According to DFT (r2SCAN), DyPt₃B [P4mm] has an avg. on-site spring constant k of Dy of 97 N/m, an avg. on-site spring constant k of Pt of 190 N/m and an avg. on-site spring constant k of B of 153 N/m.